Simulation summary

When monoclinic Sr7Ta2O12 (P2/c) is calculated with r2SCANh, the ρ_calc is 5.96 g cm⁻³ and the energy relative to competing phases is 7 meV atom⁻¹.
When monoclinic LiSrLaMg3N4 (C2/m) is calculated with r²SCAN, the ρ_calc is 4.30 g cm⁻³, the energy relative to competing phases is 53 meV atom⁻¹ and the cohesive energy per atom is 4.08 eV/atom.
We ran r²SCAN on cubic Sc32N31 (Pm-3m) (without spin polarization) and found that its ρ_calc is 4.27 g cm⁻³, its cohesive energy per atom is 6.56 eV/atom and its DOS(EF) is 0.06 per eV per atom.
We ran r²SCAN on orthorhombic TaNbS3 (Cmc21) and found that its ρ_calc is 6.67 g cm⁻³, its cohesive energy per atom is 5.91 eV/atom and its DOS(EF) is 0.106 per eV per atom.
Measurements on Pt (Fm-3m) find a density of 21.45 g/cm³ (pure) and a cohesive energy of 565 kJ/mol (enthalpy of atomization). When Pt (P63/mmc) is calculated with r²SCAN, the ρ_calc is 21.12 g cm⁻³, the energy relative to competing phases is 35 meV atom⁻¹, the cohesive energy per atom is 5.65 eV/atom and the DOS(EF) is 1.73 per eV per atom.
We ran r2SCAN+rVV10 on monoclinic KBa15Fe8S32 (Cm) and found that its ρ_calc is 4.16 g cm⁻³, its energy relative to competing phases is 40 meV atom⁻¹, its cohesive energy per atom is 4.65 eV/atom and its DOS(EF) is 0.16 per eV per atom.
When trigonal NaW4Si9P15 (P-3m1) is calculated with r2SCAN+rVV10, the ρ_calc is 4.30 g cm⁻³, the energy relative to competing phases is 34 meV atom⁻¹ and the cohesive energy per atom is 4.81 eV/atom.
When monoclinic Sc5Se6 (C2/m) is calculated with r²SCAN, the ρ_calc is 4.84 g cm⁻³, the energy relative to competing phases is -23 meV atom⁻¹, the cohesive energy per atom is 5.15 eV/atom and the DOS(EF) is 0.48 per eV per atom.
We ran r²SCAN on Li8InO6 (R-3) and found that its ρ_calc is 3.30 g cm⁻³, its energy relative to competing phases is 59 meV atom⁻¹, its cohesive energy per atom is 3.99 eV/atom and its DOS(EF) is 0.46 per eV per atom.
In the lab, CaSi (Cmcm) shows a density of 2.39 g/cm³ (orthorhombic, 298 K). When CrB-type CaSi (Cmcm) is calculated with r²SCAN, the ρ_calc is 2.39 g cm⁻³, the cohesive energy per atom is 3.98 eV/atom and the DOS(EF) is 0.368 per eV per atom.
When monoclinic Pb7NiAl16Se16S16 (P2) is calculated with HSEsol, the ρ_calc is 4.65 g cm⁻³ and the energy relative to competing phases is 46 meV atom⁻¹.
We ran r²SCAN on monoclinic TaO (tantalum monoxide) (C2/m) and found that its ρ_calc is 13.78 g cm⁻³, its energy relative to competing phases is 259 meV atom⁻¹, its cohesive energy per atom is 7.33 eV/atom and its DOS(EF) is 0.12 per eV per atom.
When HfNb4C3NH (Cm) is calculated with r²SCAN, the ρ_calc is 8.93 g cm⁻³, the energy relative to competing phases is 50 meV atom⁻¹, the cohesive energy per atom is 7.05 eV/atom and the DOS(EF) is 0.26 per eV per atom.
When hexagonal Hf6In3C4 (P-6m2) is calculated with r²SCAN, the ρ_calc is 11.18 g cm⁻³, the energy relative to competing phases is 11 meV atom⁻¹, the cohesive energy per atom is 6.68 eV/atom and the DOS(EF) is 0.24 per eV per atom.
When monoclinic MgCo8CdB8 (P2/c) is calculated with r²SCAN, the ρ_calc is 7.11 g cm⁻³, the energy relative to competing phases is 55 meV atom⁻¹, the cohesive energy per atom is 5.22 eV/atom and the DOS(EF) is 0.28 per eV per atom.
When hexagonal Mo3P4 (P63/mmc) is calculated with r²SCAN, the ρ_calc is 6.61 g cm⁻³, the energy relative to competing phases is 123 meV atom⁻¹, the cohesive energy per atom is 4.87 eV/atom and the DOS(EF) is 0.33 per eV per atom.